Computed values

Compound	Space group	Functional	Result
orthorhombic Bi$_{2}$MgSrK$_{2}$	Pmc2$_{1}$	r²SCAN+rVV10	mean atoms-in-molecules (AIM) basin volume for K 24.3 Å³; mean atoms-in-molecules (AIM) basin volume for Sr 22.4 Å³; mean atoms-in-molecules (AIM) basin volume for Mg 9.9 Å³; mean atoms-in-molecules (AIM) basin volume for Bi 64.7 Å³
monoclinic CrAl$_{2}$GaS$_{6}$	C2/c	r²SCAN	depth of the other spin channel's band edge below the valence band maximum 0.01 eV; opposite-spin CBM relative to the overall CBM 0.03 eV
cubic Li$_{6}$GeO$_{4}$Br$_{2}$	F-43m	r²SCAN	zz component of the Li electric-field-gradient tensor in its principal axis system -0.44 ×10²¹ V/m²; electric field gradient asymmetry η at the lithium nucleus 0.17; absolute value of eQV_zz/h at the lithium nucleus 0.426 MHz; position of the highest-frequency peak in the lithium NQR spectrum 0.214 MHz; zz component of the Ge electric-field-gradient tensor in its principal axis system 0.00 ×10²¹ V/m²; zz component of the O electric-field-gradient tensor in its principal axis system 9.46 ×10²¹ V/m²
tetragonal GaIr$_{2}$Fe$_{4}$Si	P-4m2	r²SCAN	μ$_{0M}$ 1.26 T; spin polarization at the Fermi level -27 %
FrInP2S7	C2	r²SCAN+rVV10	formation energy relative to the convex hull 0.0 meV/atom; D$_{calc}$ 3.55 g/cc; formation enthalpy with spin-orbit coupling -0.665 eV atom⁻¹
orthorhombic CaBaGe$_{2}$	Pnma	r²SCAN	absorptance averaged over the solar spectrum in the opaque limit 60 %; visible transmittance T$_{vis}$ at a film thickness of 10 nm 28 %; spectral extent of optical hyperbolicity 0.00 eV; average interband dielectric loss factor ε″ over the 800–2500 nm band 12
triclinic Nb$_{10}$Sr$_{3}$Ba$_{2}$O$_{30}$	P1	r²SCAN	mean atomic volume 14.0 A^3/atom
trigonal PdPbTeO$_{6}$	P-31c	r²SCAN	conduction-band effective mass 2.20 m₀
cubic IrZrMgSc	F-43m	r²SCAN	real relative permittivity (n² − k²) at 633 nm 4.2; imaginary permittivity ε″ at 633 nm 14
rhombohedral InPd$_{6}$Ba$_{2}$Sb	R-3m	r²SCAN	5d-projected local density of states at the Fermi level per eV per barium atom 0.10; 4d-projected local density of states at the Fermi level per eV per palladium atom 0.18; 5s-projected local density of states at the Fermi level per eV per indium atom 0.004; 5p-projected local density of states at the Fermi level per eV per indium atom 0.12; 5s-projected local density of states at the Fermi level per eV per antimony atom 0.003; 5p-projected local density of states at the Fermi level per eV per antimony atom 0.45
trigonal Al$_{2}$Mg$_{2}$Te$_{2}$S$_{3}$	P-3m1	r²SCAN+rVV10	B/G 1.69; P-wave velocity V$_{P}$ 4.32 km s⁻¹; sound velocity v$_{T}$ (shear mode) 2.48 km s⁻¹; average sound velocity 2.76 km s⁻¹; Debye temperature θ$_{D}$ 285 K; amorphous limit of the lattice thermal conductivity 0.62 W/mK
orthorhombic Zn$_{5}$Au$_{7}$La	Imm2	r²SCAN	5d-projected electron count per La site in the occupied bands 2.5; lanthanum 5d band centre (filled states only, Fermi level at zero) -3.24 eV; 4f-projected electron count per La site in the occupied bands 0.2; lanthanum 4f band centre (filled states only, Fermi level at zero) -2.61 eV; 5d-projected electron count per Au site in the occupied bands 9.7; gold 5d band centre (filled states only, Fermi level at zero) -4.80 eV
monoclinic TiAl$_{2}$BaO$_{6}$	C2/c	r²SCAN	elastic constant C$_{46}$ 28.6 GPa
orthorhombic AlY$_{3}$	Immm	r²SCAN	small-sphere absorption in water over the 400–700 nm range 17 μm²/μm³; small-sphere absorption in water over the 700–1350 nm range 6.4 μm²/μm³
Ti4MnGa3	Pmm2	r²SCAN	resistivity–mean free path product along the worst axis 143 ×10⁻¹⁶ Ω m²; spin polarization of the current 6 %
monoclinic Na$_{3}$NiSiO$_{7}$C	P2$_{1}$/m	r²SCAN+U	mean atomic volume 11.2 A^3/atom
rhombohedral SrSn$_{4}$P$_{6}$O$_{24}$	R-3	r²SCAN	elastic constant C$_{11}$ 115 GPa; elastic constant C$_{12}$ 17.0 GPa; elastic constant C$_{13}$ 57.3 GPa; elastic constant C$_{33}$ 175 GPa; elastic constant C$_{44}$ 64.0 GPa; elastic constant C$_{14}$ -9.9 GPa
Y6PdCu5	Cmmm	r²SCAN	elastic constant C$_{11}$ 125 GPa; elastic constant C$_{12}$ 55.5 GPa; elastic constant C$_{13}$ 53.4 GPa; elastic constant C$_{22}$ 126 GPa; elastic constant C$_{23}$ 53.5 GPa; elastic constant C$_{33}$ 127 GPa
triclinic Cu$_{2}$Bi$_{4}$LaSr$_{3}$O$_{12}$	P1	r²SCAN+U+rVV10	4d-projected local density of states at the Fermi level per eV per strontium atom 0.011; 5d-projected local density of states at the Fermi level per eV per lanthanum atom 0.026; 4f-projected local density of states at the Fermi level per eV per lanthanum atom 0.005; 6s-projected local density of states at the Fermi level per eV per bismuth atom 0.015; 6p-projected local density of states at the Fermi level per eV per bismuth atom 0.33; 3d-projected local density of states at the Fermi level per eV per copper atom 0.007
AgIrS2	P21/m	r²SCAN	electron density-of-states effective mass 1.1 m₀; CB effective density of states at 300 K 2.8e+19 per cm³; splitting between the lowest and second-lowest conduction bands 0.55 eV; valence-band hole effective mass 0.78 m₀; m*$_{DOS}$,h 3.3 m₀; 300 K effective density of valence-band states N$_{V}$ 1.5e+20 per cm³
Sr2GaZrS5	Cmc21	r²SCAN	elastic constant C$_{44}$ 24.2 GPa; elastic constant C$_{55}$ 42.7 GPa; elastic constant C$_{66}$ 33.5 GPa
CsTl2CeF6	P21/c	r²SCAN+U	mean atomic volume 22.8 A^3/atom
CaPtAl9	P63/mmc	r²SCAN	ε$_{2}$^inter(0.5 eV) 61; ε$_{2}$^inter(0.75 eV) 65; ε$_{2}$^inter(1 eV) 57; ε$_{2}$^inter(1.25 eV) 54; ε$_{2}$^inter(1.5 eV) 42; ε$_{2}$^inter(2 eV) 35
CrRuO4	I41md	HSE06	computed minimum vertical gap between the valence and conduction bands 0.96 eV
Ag3IrCl6F2	C2/m	r²SCAN	mean atoms-in-molecules (AIM) basin volume for Ag 18.6 Å³; mean atoms-in-molecules (AIM) basin volume for Ir 14.0 Å³; mean atoms-in-molecules (AIM) basin volume for Cl 25.3 Å³; mean atoms-in-molecules (AIM) basin volume for F 14.6 Å³
tetragonal ZrMg$_{7}$	I4/mmm	r²SCAN	net spin moment 0.00 μB per atom
hexagonal Sn$_{2}$Sc$_{6}$Si	P-62m	r²SCAN	μ$_{0M}$ 0.33 T; spin polarization at the Fermi level 35 %
monoclinic Zn$_{6}$Au$_{3}$Ru	P2$_{1}$/m	r²SCAN	4d-projected local density of states at the Fermi level per eV per ruthenium atom 0.84; 5d-projected local density of states at the Fermi level per eV per gold atom 0.071; 3d-projected local density of states at the Fermi level per eV per zinc atom 0.007
hexagonal Ni$_{13}$Tm$_{3}$B$_{2}$	P6/mmm	r²SCAN	zz component of the B electric-field-gradient tensor in its principal axis system -0.69 ×10²¹ V/m²; electric field gradient asymmetry η at the boron nucleus 0.00; absolute value of eQV_zz/h at the boron nucleus 0.680 MHz; position of the highest-frequency peak in the boron NQR spectrum 0.340 MHz
hexagonal AlRuCe$_{2}$	P6$_{3}$cm	r²SCAN	5d-projected local density of states at the Fermi level per eV per cerium atom 0.52; 4f-projected local density of states at the Fermi level per eV per cerium atom 1.29; 4d-projected local density of states at the Fermi level per eV per ruthenium atom 0.19; 3p-projected local density of states at the Fermi level per eV per aluminum atom 0.20
orthorhombic IrSc$_{3}$	Pnma	r²SCAN	mean atoms-in-molecules (AIM) basin volume for Sc 15.5 Å³; mean atoms-in-molecules (AIM) basin volume for Ir 39.1 Å³
orthorhombic Ag$_{2}$IrMg$_{3}$	Cmmm	r²SCAN	real relative permittivity (n² − k²) at 633 nm -12; imaginary permittivity ε″ at 633 nm 11